DFT results

| crystal | space group | theory | modulus of rigidity [GPa] | tensile modulus [GPa] | Poisson's ratio (μ) | crystallographic density D_x [g/cm3] | modulus of hydrostatic compression [GPa] | elastic anisotropy (universal index) |
|---|---|---|---|---|---|---|---|---|
| HfPt5Au2 | I4/mmm | r2SCAN | 62.1 | 170 | 0.37 | 19.7 | 214 | 0.54 |
| BaCaCrF7 | P2/c | r2SCAN+U | 28.1 | 73.7 | 0.31 | 4.31 | 64.6 | 0.46 |